Simulation summary

Ta₄GeC₂P [P6̄m2, No. 187] by r2SCAN => volume 13.8 Å³ per atom
La₅YMo₂O₁₂ [P1, No. 1] by HSE06 (remark: not the ground state) => total magnetic moment per atom 0.30 μB per atom